Crystal; System; Method; Remark; d(Ru–C) at the transition state for the bond being cleaved [Å]; Q_ads^TS (Bader, net) [e]; Zero-point energy contribution to the forward activation barrier [eV]
reaction Ru(chd)(CO)3* → Ru(chd)(CO)2* + CO* on Al-terminated RuAl(100) precovered with 1.2 chd per nm²; 1.61 nm² cell, chd: 1,3-cyclohexadiene; rev-vdW-DF2; "the saddle has no imaginary mode on a rigid slab; DFT didn't follow the whole path"; 3.15; -2.60; -0.03